| Compound | Symmetry | Case | Method | Remark | Result |
|---|---|---|---|---|---|
| RhGeS | P21/c, no. 14 | - | PBEsol | - | formation energy -0.60 eV per atom |
| carbon bisulfide | Cmce, no. 64 | P = 0.5 GPa | rev-vdW-DF2 | doubtful | hole mass (harmonic mean over directions) 0.991 m_e |
| Pb5ZnS3Te3 | P3m1 | - | r2SCANh | - | onset of strong absorption (10 per μm) 1.986 eV; reflectance at 589 nm 45.74 %; refractive index at 589 nm 5.086; extinction coefficient at 589 nm 0.674; refractive index at 193 nm 1.194; extinction coefficient at 193 nm 1.889 |
| Ga2Al2As3Sb | P3m1 | - | MVS | - | mean electron effective mass 0.16 electron masses |
| Pd2Cu2Sn | C2/m, no. 12 | - | LAK | - | density of states within about 0.2 eV of the Fermi level 0.361 states/eV per atom |
| Ta5Ag3 | Cmm2, no. 35 | - | vdW-DF2 | - | computed band gap 0.00 eV |
| Pb2ZnOsO6 | I4/m | - | r²SCAN | - | formation energy -1.27 eV per atom |
| Sc4ZrAu | P4/mmm, no. 123 | - | r²SCAN | - | density 5.625 g/cm³; mean distance to the nearest neighbour 3.057 Å; lattice constant a 3.244 Å; lattice constant c 13.13 Å; mean distance from the Au site to its 12 nearest neighbours 3.021 Å |
| KBaP | F-43m, no. 216 | (110) in-plane biaxial strain of -1.2% | HSE06 | - | density 3.145 g/cm³; mean distance to the nearest neighbour 3.271 Å; shortest distance from Ba to its first shell of neighbours 3.269 Å; longest distance from Ba to its first shell of neighbours 3.309 Å; strain normal to the (110) plane 1.025 % |
| InGa2AlAs4 | I-4, no. 82 | - | HSE06 | - | computed band gap 1.50 eV |
| V8Re | I4/mmm, no. 139 | - | r²SCAN | - | density 8.176 g/cm³; mean distance to the nearest neighbour 2.575 Å; lattice constant a 8.994 Å; lattice constant c 2.981 Å; mean distance from the Re site to its 8 nearest neighbours 2.594 Å |
| W5AlN6 | P3m1, no. 156 | - | r²SCAN | doubtful: two programs disagree under PBEsol | formation energy -0.34 eV per atom |